According to DFT-r2SCAN, Be4SO3 (Imma) has a computed band gap of 4.82 eV.
According to r²SCAN+D4, a neutral bismuth-site vacancy (VBi) in Bi2CuCs5 (R-3m) (32 atoms per supercell) has a total magnetic moment per cell of 1 μB and a highest spin magnetic moment among all atomic sites of 0.062 μB.
At the DFT-HSE06 level, the (11-20) surface of TiTa2NbMo4 (R-3m) (4.5 Å film) (remark: doubtful: it includes the strain energy of another functional's geometry) shows a surface energy γ of 2.84 J/m^2.
According to DFT-r2SCAN, a slab model of the (010) surface of PdRuO4 (~10 Å thick ({110} of the parent tetragonal lattice)) has an E_vac − EF of 6.55 eV.
According to DFT-PBEsol, a neutral iron-on-zirconium antisite (FeZr) in Al3FeZr3Si2 (P31m) (27 atoms per supercell) has a density of states within about 0.4 eV of the Fermi energy of 0.593 states/eV per atom, a near-EF spin polarization of -15.71 %, a total magnetic moment per cell of 3.058 μB and a highest spin magnetic moment among all atomic sites of 2.599 μB.
At the DFT-PBEsol level, Ni2La3Ge2 (Immm) shows a lowest zone-centre optic mode frequency (negative when imaginary) of 36.74 cm⁻¹.
According to PBEsol+DMFT, NiCo (P-6m2) has a largest paramagnetic-state d-shell local moment at long times of 0.917 μB, a max. d-shell μ_inst of 1.647 μB and a quasiparticle mass enhancement of 2.314.
At the r²SCAN+SOC level, a neutral lithium-on-platinum antisite (LiPt) in AlPtLi2 (F-43m) (64 atoms per supercell) shows a density of states within about 0.4 eV of the Fermi energy of 0.323 states/eV per atom.
According to HSE03, Zn4Cu4Ca (I4/m) has a density of states within about 0.2 eV of the Fermi energy of 0.317 states/eV per atom.
According to PET-OMAD-S (machine-learned potential), a (100)-oriented CuAg2Au5 surface (I4/mmm) (slab thickness = 10.0 Å) has a surface energy γ of 1.26 J/m^2.
According to MS0, a slab model of the (001) surface of RuNb2 (approx. thickness 10 Å, Ta instead of the outermost Nb) has a density of states within about 0.2 eV of the Fermi energy of 1.358 states/eV per atom.
According to DFT-HSE06, Cu4Pt3 (R3) has a density of states within about 0.4 eV of the Fermi energy of 0.433 states/eV per atom.